First-principles data

compound & symmetry & case & theory & remark & result \\
\hline
TiPdNi4 & F-43m & +1.2% uniaxial strain along [001] & vdW-DF2 & - & DOS within ~0.2 eV of EF 1.168 states/eV per atom; E(ε) − E(0) 0.918 meV/atom; σ (uniaxial, tension positive) 1.913 GPa \\
TiSi & Cmmm & - & MACE-MPA-0 (machine-learned potential) & - & volume per atom 14 Å3/atom \\
Cd2Zn2TeS3 & Cm & - & HSE & - & calculated Eg 1.8 eV \\
PbZrN2 (lead zirconium nitride) & I-42d, no. 122 & - & PET-MAD-S 1.6 (machine-learned potential) & without LO-TO splitting & ω_max(Γ) 762 1/cm \\
C3H12AlN & R3m, no. 160 & +3.6% biaxial strain parallel to (11-20), zero out-of-plane strain & rVV10 & - & electron effective mass 1.68 m₀ \\
SrVSbO6 & P-1 & P-1 order with 33% unlike pairs & r²SCAN & - & volume per atom 14 Å3/atom \\
YScIn2N4 (yttrium scandium indium nitride) & R3m, no. 160 & - & MACE-MPA-0 (machine-learned potential) & - & E_f -0.8 eV per atom \\
Nb2Mn & I4/mmm & - & DFT-LDA & - & calculated Eg 0.0 eV \\
Fe3AlInSi3 (iron aluminum indium silicide) & P-1, no. 2 & (001)-plane biaxial strain: +1% & MACE-MPA-0 (machine-learned potential) & - & E(ε) − E(0) 2.224 meV/atom; avg. in-plane stress (+ = tension) 2.705 GPa \\
Ba2AgB2S6 & C2/m, no. 12 & - & HSE & - & DOS within ~0.4 eV of EF 0.076 states/eV per atom \\
W-Pd-Ag compound WPd4Ag & Pmmm, no. 47 & - & EAM (force field) & - & incompressibility 161 GPa \\
La-Pd-Al compound LaPd4Al3 & C2/m, no. 12 & (0001)-plane biaxial strain: -1% & HSE & - & calculated Eg 0.0 eV \\
ReCo2Si (rhenium cobalt silicide) & Fm-3m, no. 225 & - & r²SCAN & doubtful & volume per atom 12 Å3/atom \\
Cs-Na-Bi compound CsNa2Bi & Fm-3m, no. 225 & using the CsNa2Sb cell parameters & r²SCAN & - & incompressibility 21 GPa \\
Ag-Cu compound Ag4Cu5 & I4/mmm, no. 139 & - & MACE-MPA-0 (machine-learned potential) & without LO-TO splitting & ω_max(Γ) 216 1/cm \\
GeAs4STe6 & P-3m1, no. 164 & - & r2SCAN+rVV10 & - & E_f 0.0 eV per atom \\
Sr4Sn3O10 (strontium tin oxide) & I4/mmm, no. 139 & (100)-plane biaxial strain: +1.6% & rigid-ion Morse (force field) & - & volume per atom 14 Å3/atom \\
V2Se5 (vanadium selenide) & Pmmn, no. 59 & - & r²SCAN & - & hole eff. mass (directional harmonic avg.) 0.770 m₀ \\
CuAgSbO3 & Pc, no. 7 & - & GGA-PBEsol & doubtful & static εr 18 \\
Cd3HgZn3S7 (cadmium mercury zinc sulfide) & R3m, no. 160 & - & PET-OMat-S (machine-learned potential) & without LO-TO splitting & ω_max(Γ) 317 1/cm \\
VNi & P4/mmm & - & r²SCAN & - & DOS within ~0.4 eV of EF 0.890 states/eV per atom \\
TiIr2Ga & Fm-3m & - & AM05 & doubtful: the cell is unstable against strain in DFT & elastic stiffness coefficient c11 39.06 GPa; elastic stiffness coefficient c12 354.5 GPa; elastic stiffness coefficient c44 103.6 GPa \\
C34H24S2 & C2/c & - & HSE06+D3(BJ) & - & calculated Eg 1.4 eV \\
Rh-Pt-Cu compound Rh6PtCu & C2/m, no. 12 & using the Rh6NiCu cell parameters & r²SCAN & - & mean nearest-neighbor separation 2.609 Å; average nearest-neighbor distance at the 12-coordinate Pt site 2.667 Å \\